DFT results

Si8Ge3Sn5 in P1, triclinic, B_Si (site 5 of 8), 1 of 16 replaced by BEEF-vdW → theoretical highest occupied to lowest unoccupied eigenvalue gap 0.000 eV
Na2AgTlF6 in R3, rhombohedral, In_Tl, 1 of 4 replaced by GGA-PBEsol → theoretical highest occupied to lowest unoccupied eigenvalue gap 0.867 eV